DFT results

crystal; space group; system; theory; remark; result
WRu8; I4/mmm; -; LDA; -; electronic density of states near the Fermi level (within about 0.2 eV) 1.062 states/eV per atom
Al1 Co2 Ta2; P4/mbm; +3% biaxial strain in the (001) plane; PET-OMat-S (machine-learned potential); -; mean atomic volume 15.0 Å³ per atom
Co3 Mo2 Si1; P6_3/mmc; on the lattice of Mn2Co3Si; HSE12s; -; calculated bandgap energy 0.00 eV
NpPt; Cmcm; +3% biaxial strain in the (001) plane, other dimensions held; PET-OMat-S (machine-learned potential); without LO-TO splitting; highest optical phonon frequency at Γ 103 cm^-1